First-principles data

Crystal & Case & Functional & Remark & Result \\
\hline
chlorinated monoclinic HfO2(-111), with 9.2 Cl per nm² & reaction HfH2* + 2 Cl* → Hf vacancy + HfH2Cl2(g) at a top Hf atom (originally bonded to 4 O and 3 Cl), 1.31 nm² cell & ωB97M-V//r2SCAN+rVV10 & not checked against measurements; includes the strain of a crowded layer; may include a rearrangement of the surface & E_des of the etch product 3.64 eV \\
amorphous TiO2 with 4.1 OH per nm² & reaction [C4H11O3P]* + Ru(tmm)(CO)3 → [C4H11O3P]Ru(tmm)(CO)2* + CO (Ru(tmm)(CO)3 = tricarbonyl(trimethylenemethane)ruthenium) at a full inhibitor layer of butylphosphonic acid (bound by BuPO3H2 + OH* → PC4H10O3* + H2O; 3.4 per nm²), 1.46 nm² cell & rev-vdW-DF2//r2SCAN+rVV10 & not checked against measurements; an unconfirmed saddle; one patch of a glass that a learned potential made & energy of the transition state with respect to the separated reactants 1.10 eV; barrier height measured from the adsorbed state 1.75 eV \\
O-site vacancy in the amorphous phase of InGaZnO₄ & mean over sites, Fermi level at the conduction band minimum, against ½O2 & HSE06 (relaxed in HSE06) & a learned potential made the glass; not checked against measurements; some of its traps are shallow in r2SCAN, and may ionise in a larger cell & formation energy in charge state 0 3.50 eV \\
a free-standing (110) film of 8 cation layers cut from polar orthorhombic (Pca21) Hf0.5Zr0.5O2 & polar axis c, Hf and Zr in alternate planes, with 3 HF taken up on each face per 37 Å² cell & one-shot HSE06 on r2SCAN+rVV10 orbitals and geometries & not checked against measurements & surface energy (mean of both faces, relative to the crystal and free HF at 0 K) -0.96 J m-2; energy with respect to the bulk monoclinic (P21/c) phase and isolated HF at 0 K -210.3 meV per cation; relative energy of the parent bulk polymorph, referenced to bulk monoclinic P21/c 66.7 meV per cation; binding energy per adsorbed HF relative to the pristine film (negative for favorable binding) -1.958 eV \\